Task: estimate the optB88-vdW result for Ca2As5P [Cm].
Answer: DOS within ~0.4 eV of E$_{F}$ 0.124 states/eV per atom and ΔE$_{mix}$ vs. C2/m CaAs$_{3}$ and C2/m CaP$_{3}$ 8.748 meV per atom

Task: estimate the HSE06 result for Sb substituting for Se (site 2 of 4) in Cd3Hg3S2Se4 [P3m1] (8.33% Sb).
Answer: calculated energy of the lowest unoccupied state relative to the highest occupied state 0.000 eV

Task: estimate the PBEsol result for CaF2-type PtAl$_{2}$ (111) (13.6-Å-thick slab).
Answer: mean nearest-neighbour distance 2.521 Å, distance between the top and bottom atomic planes of the slab 11.33 Å and minimum nearest-neighbour distance 2.482 Å

Task: estimate the PBE+U result for Sr$_{2}$FePtO$_{6}$ [P4/mmm, No. 123].
Answer: DOS within ~0.4 eV of E$_{F}$ 0.435 states/eV per atom, spin polarization near the Fermi level -11.67 % and max. atomic spin moment m$_{s}$ 3.956 Bohr magnetons

Q: What does PBE+D3(BJ) give for a neutral Br-site vacancy (V$_\text{Br}$) (site 4 of 4) in HfZrBr$_{8}$ [P2, No. 3] (30-atom supercell)?
A: The net spin magnetization integrated over the cell is 1 Bohr magnetons and the max. atomic spin moment m$_{s}$ is 0.260 Bohr magnetons.

Task: estimate the PBE result for RbNaTa$_{4}$O$_{12}$ [F$\bar{4}$3m, No. 216] (remark: doubtful: the cell and its end members may not have kept one structure).
Answer: ΔE$_{mix}$ vs. Fd$\bar{3}$m RbTa$_{2}$O$_{6}$ and Fd$\bar{3}$m NaTa$_{2}$O$_{6}$ 0.154 meV per atom

Task: estimate the PBE result for zincblende GaAs (110) (10.2-Å-thick slab).
Answer: ionization energy 4.9 eV
In experiments on the (110) surface of GaAs (F-43m), the ionisation energy is 5.5 eV (zinc blende, single crystal, (110) face, cleaved in UHV).

Q: What does PBEsol give for Hf$_{2}$Si$_{2}$PI [P4mm, No. 99]?
A: The DOS within ~0.4 eV of E$_{F}$ is 0.286 states/eV per atom.

Q: What does LDA give for a freestanding sheet of HfSnS$_{2}$Se$_{2}$ [Pm, No. 6] (2-layer stack)?
A: The WF is 6.0 eV.

Task: estimate the PBE result for AuGa (100) [Pnma, No. 62] (15.5-Å-thick slab).
Answer: DOS within ~0.2 eV of E$_{F}$ 0.335 states/eV per atom

Task: estimate the PBEsol result for the (100) surface of Ti4CN [Cmmm] (14.1 Å film) (remark: doubtful: it includes the strain energy of another functional's geometry).
Answer: surface energy σ 3.0 J/m^2

Task: estimate the PBE0@PBE result for the (010) surface of SnSi2Ge3 [Imm2] (12.1 Å film, hydrogen-capped).
Answer: calculated minimum direct band gap 1.875 eV